Simulation summary

Task: estimate the r²SCAN result for MgS (R3m, no. 160).
Answer: C11 90.8 GPa, C12 49.6 GPa, C13 41.7 GPa, C33 91.2 GPa, C44 19.6 GPa and C14 2.1 GPa